Computed values

At the rMS-RPBEl level, the neutral point defect $\mathrm{K_{i}}$ in AlKS$_{2}$ (C2, #5) (32-atom cell) shows a calculated largest E$_{g}$ near the Fermi energy of 3.551 eV and a calculated energy gap between occupied and unoccupied states of 0.164 eV.

At the r2SCAN level, the (10-10) surface of Ga3N2P (P31m) (15.3 Å film) shows an average nearest-neighbor distance of 2.000 Å, a film thickness measured between the outermost atomic centers of 14.73 Å and a shortest interatomic distance d$_{min}$ of 1.859 Å.